First-principles data

LAK on r²SCAN geometries run on In-Ga-Zn oxide (amorphous, 2:1:2 metal atomic ratio), In atom (neighbours O at 2.07, 2.10 and 2.14 Å; nearest metal Zn at 3.24 Å; 1.65 Å from the defect) with the most spin in its sphere at an O vacancy with one H 3.3 Å away (charge 0; as H on metal; the missing O was bonded to 1 In, 1 Ga and 1 Zn; the metals nearest to the vacant site are In at 1.7 Å, Zn at 2.1 Å, In at 2.2 Å, Ga at 3.4 Å and In at 3.5 Å) (remark: not checked against measurements; a learned potential made the glass; the isotropic part lacks core polarization; this form is never the stable one in HSE06) finished: ¹¹⁵In Fermi contact hyperfine coupling = 4235 MHz, smallest-magnitude eigenvalue of the In-115 hyperfine matrix = 4131 MHz, ¹¹⁵In HFCC (intermediate-magnitude principal component) = 4136 MHz, A_max(¹¹⁵In) (hyperfine principal value of largest magnitude) = 4438 MHz
rev-vdW-DF2//r²SCAN+rVV10 run on H-covered Nb(110) at a coverage of 9.8 H atoms/nm², starting from the clean surface, 0.92 nm² cell (remark: r2SCAN+rVV10 missed its lab check on level shifts) finished: WF = 4.59 eV, change in surface work function compared with the surface before modification = -0.13 eV
r²SCAN run on Bi-substituted Si₃Ge (P-4m2, 3.12% of Ge atoms replaced, dopant density 3.8×10²⁰ cm⁻³), ordered alloy, periodic array of neutral dopants, at the undoped r2SCAN lattice, no spin-orbit coupling (remark: not checked against measurements) finished: doping-induced valence band edge shift (aligned at the host cores) = -0.014 eV, retained spectral weight at the valence band maximum (VBM) = 100 %, fraction of the valence band edge state on bismuth = 1.3 %, shift of the conduction band minimum on doping, referenced to the host atomic cores = -0.127 eV, CBM spectral weight = 89 %, Bi character at the bottom of the conduction band = 7.3 %
optB86b-vdW on r²SCAN geometries run on rhodium silicide (Pnma, No. 62), vacancy-mediated migration of platinum, on Si's site, paired with a vacancy of Si, axes b < a < c (remark: not checked against measurements) finished: solute–vacancy binding energy (positive = attractive) = 0.43 eV
ωB97M-V/SMD//B3LYP-D4 with no outer waters run on aqueous [Ba(C10H12N2O8)(H2O)2]²⁻, roughly dodecahedral, singlet, ligand bound by 2 amine N and 4 carboxyl O; ligand, in any protonation state: ethylenediaminetetraacetate finished: HOMO energy = -8.969 eV, energy of the lowest unoccupied molecular orbital (which may be diffuse) = 0.522 eV, solvation free energy (continuum model) = -783.0 kJ mol⁻¹, μ about the COM = 7.78 D
LAK on r²SCAN geometries run on amorphous In-Ga-Zn oxide (In:Ga:Zn = 10:1:1), O atom (bonded to 3 In at 2.11 to 2.26 Å), defect-free, quenched sample 6 (remark: such values missed their lab check; a learned potential made the glass; the sign means little, as η is near 1) finished: ¹⁷O quadrupole coupling constant (C_Q) = -1.98 MHz
HSE06 on r²SCAN geometries run on amorphous Ga₂O₃ (a-Ga₂O₃), O atom (bonded to 3 Ga; 3.70 Å from the defect) at an O vacancy (charge 0; the missing O was bonded to 3 Ga; nearest metals Ga at 1.4 Å, Ga at 1.8 Å, Ga at 2.2 Å, Ga at 2.8 Å and Ga at 3.0 Å) (remark: such values missed their lab check; a learned potential made the glass; the sign means little, as η is near 1) finished: ¹⁷O quadrupole coupling constant (C_Q) = -4.67 MHz
HSE06 run on polar orthorhombic (Pca21) Hf0.25Zr0.75O2 with Al on 6.25% of the cation sites and compensating vacancies on 1.56% of the O sites, stress-free, one quasi-random Zr23Hf7Al2O63 cell finished: mean strain-clamped static permittivity, electronic plus ionic = 26.6, static relative permittivity εr along the long axis a at constant strain = 20.2, static dielectric tensor component ε22 at constant strain = 27.1, static k value along the polar c axis at fixed strain = 32.6
r²SCAN+rVV10 on rescaled rev-vdW-DF2 geometries run on single Hf-for-Zr substitution 1.1 Å under the terminating Si plane of ZrSi₂(021), axes c < a < b (remark: the same calculation in rev-vdW-DF2 missed its lab check on pure metals) finished: Hf_Zr defect formation energy with chemical potentials from solid Hf and solid Zr = 0.27 eV, segregation energy E_seg with respect to the same type of site at a depth of 4.6 Å (negative if this site is favoured) = 0.00 eV
r²SCAN run on an extra Au atom in amorphous Ti37Al27C36, relaxed from the largest voids, mean over sites (remark: not checked against measurements; a learned potential made the glass; an estimate, as the glass settled further at some sites) finished: formation energy in the Au-rich limit (bulk Au reference) = -0.33 eV
r²SCAN+rVV10 run on SiO₂ (amorphous, surface OH: 4.1 nm⁻²), band of the Si-O stretch of OH bonded to Hf and Si (one mode per cell) at the reacting site before the step O-H* + (O)2HfCl2* → (O)3HfCl* + HCl (earlier: HfCl4 binds at O-H and loses Cl as HCl, then the grafted group loses Cl as HCl to another O-H), 1.5 nm² cell (remark: not checked against measurements; one small patch, and a learned potential made the glass) finished: IR band intensity per simulation cell (electric field along the surface normal) = 41 km/mol
ωB97M-V//r²SCAN+rVV10 run on SiMe3Cl adsorbed on bare tetragonal SrTiO3(001), TiO2-ended, coverage 0.83 per nm², reacted: split into SiC3H9 (on O and Ti) and Cl (on Ti), 1 Si-Cl bond opened (remark: not checked against measurements; the real surface's reconstruction is left out; other products may be lower) finished: reactive adsorption energy from the gas (negative if exothermic) = -2.18 eV
r²SCAN run on nickel monoaluminide (Pm3̄m, No. 221), under a constant hydrostatic tension of 2 GPa, in shear on (110) along [001], other stresses relaxed, stress and strain counted from the hydrostatic state finished: normal strain εn across the shear plane at γ = 1.4% = 0.0 %, normal strain εn across the shear plane at γ = 3.5% = 0.2 %, normal strain εn across the shear plane at γ = 7% = 0.9 %, normal strain εn across the shear plane at γ = 10.5% = 2.0 %, normal strain εn across the shear plane at γ = 14% = 3.2 %, normal strain εn across the shear plane at γ = 17.5% = 4.8 %
r²SCAN run on single interstitial Zn atom in a-Cu₅₀Zr₅₀, relaxed from the largest voids, mean over sites (remark: a learned potential made the glass) finished: Bader effective charge of Zn at its stable site, positive for electron loss = -0.95 e, atomic volume of Zn at its relaxed site from Bader analysis = 18.6 Å^3, magnetic moment of Zn at rest = 0 Bohr magnetons, separation of the zinc atom from its closest neighbor in the relaxed state = 2.46 Å
RPBE//r²SCAN+rVV10 run on fivefold site of ScF₃(100), reaction Sc(CF3COO)* + F* + CF3COOH(g) → Sc(CF3COO)2* + HF(g) at a top Sc atom (originally bonded to 5 F), 1.62 nm² cell (remark: not checked against measurements; a state may be metastable; includes a rearrangement of the surface) finished: reaction energy ΔE for taking up the ligand = 0.82 eV
RPBE//rev-vdW-DF2 run on the reaction HCO* → CO* + H* on Al/Cu-terminated θ-CuAl2(101) (remark: not checked against measurements; the surface itself rearranges) finished: ΔE_rxn (species adsorbed separately) = 0.14 eV